DFT results

HfGeO4 in P-4m2 / GW (G0W0 from PBE) / computed band gap E_g: 2.3 eV
anhydrous lithium hydroxide in No. 129, (001)-plane biaxial strain: -1% / DFT (LDA) / direction-averaged hole mass m_h (harmonic mean): 1.645 mₑ / strain energy per atom: 0.466 meV per atom / mean in-plane normal stress in the tension-positive convention: -0.891 GPa